Simulation summary

cubic antiperovskite BiNSr3; r2SCAN+rVV10; bulk elastic modulus: 49 GPa
sulvanite Cu3NbTe4 (P-43m); r2SCAN+rVV10; modulus of elasticity in shear: 25 GPa; modulus of elasticity in tension: 62 GPa
ordered Ti2Se0.5S0.5 (P4mm); r2SCAN+rVV10; crystal density: 4.75 g/cm^3; energy relative to competing phases: 140 meV atom⁻¹; cohesive energy: 5.20 eV atom⁻¹; density of states at the Fermi level: 0.22 per eV per atom
As2S3 (P63cm); r2SCAN+rVV10, without spin-orbit coupling, averaged at 300 K, over all directions; average hole effective mass: 1.54 m_e
ordered GaSb0.5P0.5 (I-42d); HSE06; net magnetization: 0.0 μB per atom
Hf4N5Rb (P-6m2); r2SCAN; modulus of elasticity in shear: 103 GPa; modulus of elasticity in tension: 258 GPa
RbLiSn2 (P-1); r2SCAN+rVV10; V/N: 33 Å3/atom
WOs3B6 (P-6m2); r2SCAN; modulus of elasticity in shear: 231 GPa; modulus of elasticity in tension: 569 GPa